First-principles data

Formula, Method, Remark, Result
"amorphous Al2O3-ZrO2-SiO2 (36.9 mol% ZrO2 and 9.2 mol% SiO2, balance Al2O3)", r2SCAN+rVV10, a learned potential made the glass; this method failed its lab check; its conductivities tend to be low, Allen-Feldman thermal conductivity (600 K) 1.45 W/(m K)
"amorphous In2O3-SiO2-ZnO (33.3 mol% In2O3 and 26.7 mol% ZnO, balance SiO2)", r2SCAN+rVV10, a learned potential made the glass; this method failed its lab check; its conductivities tend to be low, Allen-Feldman thermal conductivity (100 K) 0.387 W/(m K); Allen-Feldman thermal conductivity (150 K) 0.493 W/(m K); Allen-Feldman thermal conductivity (200 K) 0.562 W/(m K); Allen-Feldman thermal conductivity (250 K) 0.609 W/(m K); Allen-Feldman thermal conductivity (400 K) 0.685 W/(m K); Allen-Feldman thermal conductivity (500 K) 0.710 W/(m K)
"amorphous ZrO2-TiO2-La2O3-SrO (28.2 mol% TiO2, 13 mol% La2O3 and 12.4 mol% SrO, balance ZrO2)", r2SCAN+rVV10, a learned potential made the glass; this method failed its lab check; its conductivities tend to be low, Allen-Feldman thermal conductivity (600 K) 0.969 W/(m K)
amorphous La2O3-doped Ta2O5 (23 mol% La2O3), r2SCAN+rVV10, a learned potential made the glass; this method failed its lab check; its conductivities tend to be low, Allen-Feldman thermal conductivity (100 K) 0.357 W/(m K); Allen-Feldman thermal conductivity (150 K) 0.470 W/(m K); Allen-Feldman thermal conductivity (200 K) 0.553 W/(m K); Allen-Feldman thermal conductivity (250 K) 0.613 W/(m K); Allen-Feldman thermal conductivity (400 K) 0.715 W/(m K); Allen-Feldman thermal conductivity (500 K) 0.749 W/(m K)
amorphous Al68Si32 oxide, r2SCAN+rVV10, a learned potential made the glass; this method failed its lab check; its conductivities tend to be low, Allen-Feldman thermal conductivity (600 K) 1.47 W/(m K)
"amorphous HfO2-Al2O3-ZrO2 (25.1 mol% ZrO2 and 14.3 mol% Al2O3, balance HfO2)", r2SCAN+rVV10, a learned potential made the glass; this method failed its lab check; its conductivities tend to be low, Allen-Feldman thermal conductivity (100 K) 0.401 W/(m K); Allen-Feldman thermal conductivity (150 K) 0.580 W/(m K); Allen-Feldman thermal conductivity (200 K) 0.718 W/(m K); Allen-Feldman thermal conductivity (250 K) 0.821 W/(m K); Allen-Feldman thermal conductivity (400 K) 0.991 W/(m K); Allen-Feldman thermal conductivity (500 K) 1.04 W/(m K)
amorphous (CaO)0.383(Al2O3)0.185(SiO2)0.368(MgO)0.065, r2SCAN+rVV10, a learned potential made the glass; this method failed its lab check; its conductivities tend to be low, Allen-Feldman thermal conductivity (600 K) 1.11 W/(m K)
amorphous Ge5Se95, r2SCAN+rVV10, a learned potential made the glass; this method failed its lab check; its conductivities tend to be low, Allen-Feldman thermal conductivity (100 K) 0.122 W/(m K); Allen-Feldman thermal conductivity (150 K) 0.128 W/(m K); Allen-Feldman thermal conductivity (200 K) 0.130 W/(m K); Allen-Feldman thermal conductivity (250 K) 0.131 W/(m K); Allen-Feldman thermal conductivity (400 K) 0.132 W/(m K); Allen-Feldman thermal conductivity (500 K) 0.133 W/(m K)